Compound  Case  Functional  Remark  Result
H2O* on CH2CHCHCH2-precovered Mo(110), 1.8 CH2CHCHCH2 nm⁻²  1.12 nm² cell  rev-vdW-DF2  the layer has a lower arrangement that the search missed  net QTAIM charge on the adsorbate -0.06 e; change in work function due to adsorption -0.23 eV; highest harmonic vibrational frequency of the adsorbate 3535 1/cm
SiH3 adsorbed on Ir(111) precovered with 2.5 Me-amd per nm²  1.61 nm² cell, Me-amd: N,N'-dimethylacetamidinate  rev-vdW-DF2  a bond is so stretched that an adsorbate may be little more than its pieces  net QTAIM charge on the adsorbate 0.63 e; change in work function due to adsorption 0.02 eV; highest harmonic vibrational frequency of the adsorbate 2036 1/cm
Al(C2H5)3 adsorbed on Al/Ir-terminated IrAl(110) precovered with 6.8 Cl per nm²  1.02 nm² cell  rev-vdW-DF2  an adsorbed state may be short-lived; it may split as it lands  net QTAIM charge on the adsorbate 0.52 e; change in work function due to adsorption -0.53 eV; highest harmonic vibrational frequency of the adsorbate 3049 1/cm
NH2 adsorbed on the Rh (100) facet  -  rev-vdW-DF2  -  net QTAIM charge on the adsorbate -0.23 e; ΔWF on adsorption, 1.16 nm² per adsorbate -0.38 eV; highest harmonic vibrational frequency of the adsorbate 3437 1/cm
Al(dmap)(CH3) adsorbed on Al-terminated NiAl(100)  dmap: 1-dimethylamino-2-propoxide  rev-vdW-DF2  some starts fell apart, so it may be short-lived  net QTAIM charge on the adsorbate -0.62 e; ΔWF on adsorption, 1.0 nm² per adsorbate -1.62 eV; highest harmonic vibrational frequency of the adsorbate 3055 1/cm
CO adsorbed on Si-terminated PtSi(011) (b < a < c) precovered with 12.7 Pt nm⁻²  1.58 nm² cell  rev-vdW-DF2  the surface itself rearranges; the layer rearranges into a lower form than its reference; an adsorbed state may be short-lived; the layer has a lower arrangement that the search missed; the layer is metastable  net QTAIM charge on the adsorbate -0.15 e; change in work function due to adsorption 0.13 eV; highest harmonic vibrational frequency of the adsorbate 1851 1/cm
EtSH adsorbed on GaAs(110), with one OH on each top Ga and one H on each top As  coverage 0.74 per nm², intact  r2SCAN+rVV10  the surface is metastable, as it has a lower form; at best metastable, as a reacted form is lower in r2SCAN+rVV10  net atoms-in-molecules (Bader) charge on the adsorbate 0.02 e; adsorption-induced vacuum level shift 0.09 eV
RuCl4 adsorbed on the Ru(0001) surface precovered with 5.9 × 10^14 Cl atoms/cm²  1.02 nm² cell  rev-vdW-DF2  an adsorbed state may be short-lived  net QTAIM charge on the adsorbate -0.73 e; change in work function due to adsorption 0.65 eV; highest harmonic vibrational frequency of the adsorbate 368 1/cm
WO(C6H6) adsorbed on the W (110) facet  -  rev-vdW-DF2  an adsorbate's ring lies on the surface, and has nearly left its metal  net QTAIM charge on the adsorbate -1.73 e; ΔWF on adsorption, 1.14 nm² per adsorbate -0.86 eV; highest harmonic vibrational frequency of the adsorbate 3074 1/cm
adsorbed SiH3Cl on a bare monoclinic ZrO2 (-111) surface  coverage 0.75 per nm², intact  r2SCAN+rVV10  at best metastable, as a reacted form is lower in r2SCAN+rVV10  net atoms-in-molecules (Bader) charge on the adsorbate 0.10 e; adsorption-induced vacuum level shift 0.36 eV
adsorbed Al(C2H5)(acac) on the mixed Al/Ru-terminated RuAl(110) surface  acac: acetylacetonate  rev-vdW-DF2  -  net QTAIM charge on the adsorbate -0.52 e; ΔWF on adsorption, 1.77 nm² per adsorbate -0.52 eV; highest harmonic vibrational frequency of the adsorbate 3048 1/cm
atomic N adsorbed on Si-terminated NbSi2(10-12) precovered with 5.9 N per nm²  1.53 nm² cell  rev-vdW-DF2  the surface itself rearranges; the layer rearranges into a lower form than its reference  net QTAIM charge on the adsorbate -2.04 e; change in work function due to adsorption 0.04 eV; highest harmonic vibrational frequency of the adsorbate 812 1/cm
trisilylamine adsorbed on hydroxylated β-Ga2O3(010), with 5.8 terminal OH and 5.8 bridging OH per nm²  coverage 0.73 per nm², intact  r2SCAN+rVV10  -  net atoms-in-molecules (Bader) charge on the adsorbate 0.06 e; adsorption-induced vacuum level shift -0.08 eV
SiMe3(NMe2) adsorbed on fluorinated MgO(111), with 13.1 bridging F per nm²  coverage 1.09 per nm², intact  r2SCAN+rVV10  -  net atoms-in-molecules (Bader) charge on the adsorbate 0.03 e; adsorption-induced vacuum level shift -0.12 eV
SiH2I2_ad on the Si termination of tetragonal MoSi2(112) already bearing Cl adatoms at an areal density of 8.1 nm⁻²  1.24 nm² cell  rev-vdW-DF2  the surface itself rearranges; the layer has a lower arrangement that the search missed; may include a further rebuilding of the surface  net QTAIM charge on the adsorbate 0.04 e; change in work function due to adsorption 0.07 eV; highest harmonic vibrational frequency of the adsorbate 2193 1/cm
MoCl5 on amorphous Al2O3 bearing 7.2 nm⁻² F  coverage 0.90 per nm², intact  r2SCAN+rVV10  one small patch, and a learned potential made the glass; the surface is metastable, as it has a lower form; at best metastable, as a reacted form is lower in r2SCAN+rVV10  net atoms-in-molecules (Bader) charge on the adsorbate 0.01 e; adsorption-induced vacuum level shift -0.67 eV; adsorbate magnetic moment, Hirshfeld spin analysis, magnitude 0.97 Bohr magnetons